H(ads) as an atomic adsorbate on Si-terminated TaSi2(10-12) was studied in rev-vdW-DF2, where its net adsorbate charge (Bader partitioning of the electron density) equals -0.58 e, its Δφ on adsorption at 1.53 nm² per adsorbate equals -0.07 eV and its ω_max of the adsorbate (harmonic) equals 1371 1/cm.
Within ωB97X-D3(BJ), gaseous MoEt⁺ (quintet, rearranged, cation of: ethylmolybdenum) is found to have a minimum internuclear distance r_min(Mo–C) of 2.066 Å.
Within r2SCAN+rVV10, the removal of one surface atom as SiF2(g) on Si(100)-(2×1), with one OH and one H on each dimer, and every OH on the same side of the row, after replacing 2.5 OH per nm² by F (1.18 nm² cell) (remark: not checked against measurements; an upper bound) is found to have a removal energy at the easiest site found, with any ligands taken from the surface of 5.21 eV.
The reaction [C6H6N]* + MoCl5 → Cl* + [C6H6N]MoCl4 at a full inhibitor layer of aniline (bound by aniline + OH* → C6H6N* + H2O; 4.5 per nm²), less one molecule per cell, on a-Al2O3 (7.2 OH/nm²) (1.11 nm² cell, gas at 10 Pa) was studied in transition-state theory on HSE06-D3(BJ)//r2SCAN+rVV10 (remark: not checked against measurements; from a constrained structure, not a true saddle; one patch of a glass that a learned potential made; the slab has a lower form; with estimated vibrations), where its log10 of the site-normalized net reaction rate in s⁻¹ at 250 °C, with competing channels neglected equals 3.4, its log10 of the site-normalized net reaction rate in s⁻¹ at 400 °C, with competing channels neglected equals 2.2 and its log10 of the site-normalized net reaction rate in s⁻¹ at 550 °C, with competing channels neglected equals 1.4.
Within r²SCAN, N occupying the oxygen site in amorphous 3:2:1 In-Ga-Zn oxide (charge -1, as a nitride ion, with N bonded to Ga at 1.86 Å, Ga at 1.95 Å, In at 2.16 Å, In at 2.28 Å) (remark: a learned potential made the glass) is found to have a highest harmonic LVM wavenumber of the defect in a rigid host of 716 1/cm and an AIM charge q(N) of that atom of -1.58 e.
SiCl4-adsorbed hydroxylated m-HfO2 (-111) surface, 2.3 bridging and 2.3 terminal OH groups/nm² (coverage 0.76 per nm², intact) was studied in RPA@PBEsol//r2SCAN+rVV10 (remark: not checked against measurements; at best metastable, as a reacted form is lower in r2SCAN+rVV10), where its adsorption energy, defined as E(adsorbate/surface) − E(surface) − E(free adsorbate) equals -1.06 eV.
the reaction CHCHCC* → CCHCC* + H* on Si-terminated PtSi(011) (axes b < a < c) was studied in optB88-vdW//rev-vdW-DF2 (remark: the same calculation in rev-vdW-DF2 missed its lab check), where its forward activation barrier from the adsorbed reactant equals 1.89 eV.
Within r²SCAN, an O atom (bonded to 2 In and 2 Ga; 2.82 Å from the defect) at an O vacancy holding one H (charge -1; as H on metal; the missing O was bonded to 3 In and 1 Zn; nearest metals In at 2.2 Å, In at 2.2 Å, Zn at 2.3 Å, In at 2.3 Å and Ga at 3.2 Å) in a-InGaZnO (In:Ga:Zn = 4:2:3) (remark: not checked against measurements; a learned potential made the glass; it may ionize in a larger cell; metals trap two of the electrons, and in HSE06 such forms are almost never as stable as charge +1; without the cell's charged background, about 0.2 eV higher per unit of positive charge; with the core hole its sign may differ) is found to have an O 1s XPS binding energy shift (initial-state approximation) referenced to the mean of all O sites in the defect-free film of 0.57 eV and a ΔEB(O 1s, initial state) with respect to the same site in the defect-free cell of 0.38 eV.
Within PBEsol (partly with r2SCAN force constants) + T-matrix and Boltzmann transport, a Zn_i center in bixbyite In2O3 (charge +2, no free-carrier scattering, 1e20 defects/cm³) (remark: the same calculation in r2SCAN missed its lab check on dopants that give free carriers; the defect's scattering is probably a little low) is found to have a mean defect-induced phonon scattering rate at 0.5 THz of 0.19 ns⁻¹, a mean defect-induced phonon scattering rate at 1 THz of 4.6 ns⁻¹, a mean defect-induced phonon scattering rate at 1.5 THz of 61 ns⁻¹, a mean defect-induced phonon scattering rate at 2 THz of 180 ns⁻¹, a mean defect-induced phonon scattering rate at 3 THz of 110 ns⁻¹ and a mean defect-induced phonon scattering rate at 4 THz of 110 ns⁻¹.
the gas-phase reaction GaMe2(OiPr) + H2O → GaMe2(OH) + iPrOH was studied in PBE0-D3(BJ) (remark: not checked against measurements; the saddle lies below the separated products; the reactants first form a complex; the barrier from the reactants' complex may be much higher), where its Δ‡H (one step, 298 K, from separated reactants) equals -43.1 kJ/mol and its ΔS^‡ of the elementary step at 298 K and 1 bar, vs. separated reactants equals -164 J/(mol K).
Within ωB97X-D3(BJ), the transition state of the gas-phase reaction HfCp2Cl2 + SiH3OH → Hf(OSiH3)Cp2Cl + HCl (singlet path; second reactant: a molecular model of a lone silanol, in its smallest model; surface modeled: silica) is found to have a r(Hf–Cl) for the bond being broken of 3.36 Å, a MBO(Hf–Cl) for the breaking bond of 0.35, a r(H–O) for the bond being broken of 1.13 Å, a MBO(H–O) for the breaking bond of 0.51, a length of the forming Hf–O bond of 2.13 Å and a Mayer bond order of the incipient Hf···O bond of 0.58.
a free pair of neutral zinc and palladium atoms (lowest electronic state found, head-on collision, by centre-of-mass energy) was studied in scalar-relativistic MP2 (remark: not checked against measurements), where its apsis of the collision at 1000 eV equals 0.615 Å.